Simulation summary

HSE06 run on zinc-blende ZnS finished: calculated smallest valence-to-conduction band separation at the same k-point = 3.43 eV [observed: band gap = 3.7 eV (zinc blende)]
HSE06 run on SrPb3S4 [R-3m] finished: calculated smallest valence-to-conduction band separation at the same k-point = 1.43 eV, calculated band gap with SOC = 0.96 eV